Simulation summary

DFT-r2SCAN predicts that monoclinic Bi$_2$YS$_4$Cl [C2/m] has a unit-cell parameter a of 12.83 Å, a lattice constant b of 3.977 Å, a lattice constant c of 8.593 Å, a volumetric mass density of 5.609 g/cm³, a mean nearest-neighbour (NN) spacing of 2.764 Å and an angle between the a and c axes of the conventional cell of 115.1 °.